We ran HSE06 on RbAg2YCl6 (space group R-3) and found that its heat of formation is -1.70 eV per atom.

We ran HISS on Ir4Bi4TeSe3 (space group R3) and found that its calculated band-gap energy is 1.39 eV.

When WRh2Al (space group I4/mmm) is calculated with MACE-MPA-0 (machine-learned potential), the heat of formation is -0.41 eV per atom.

We ran r2SCAN+D3(BJ) on PtPdSe4 (space group C2/m) (+1.5% equibiaxial strain in (100), other strain components zero) and found that its average nearest-neighbour interatomic distance is 2.527 Å, its shortest Pt nearest-neighbour distance is 2.523 Å and its maximum first-shell bond length around platinum is 2.528 Å.

We ran r2SCAN on CaScZn4 (space group Pmmm) (under biaxial strain of +2% in the (001) plane) and found that its lowest zone-center optical phonon frequency (negative if imaginary) is 86.24 1/cm.

We ran MS1 on LaYTl2S4 (space group P2/m) and found that its calculated Eg^dir is 2.371 eV.

When YZnIn2 (space group P4/mmm) is calculated with PBEsol, the elastic-constant Debye temperature TD is 294.1 K.

When MgPbZnSnTe4 (space group P2/m) (using the MgPbCdSnTe4 cell parameters) is calculated with r2SCAN, the lowest zone-center optical phonon frequency (negative if imaginary) is -54.91 1/cm.